Simulation summary

| Formula | Symmetry | Functional | Result | experiment |
|---|---|---|---|---|
| pyrochlore Hf2La2O7 | - | r2SCANh | calculated Eg (direct) 5.81 eV; calculated E_gap with SO coupling 5.67 eV; mass density 7.96 g/cc; E_compound − E_competing phases -73 meV atom⁻¹ | density = 7.84 g/cm³ (pyrochlore); Hf2La2O7 (Fd-3m): band gap = 5.6 eV (film, photoconductivity) |
| Rb2AlS2I | Cccm | HSEsol | calculated bandgap energy 4.33 eV | - |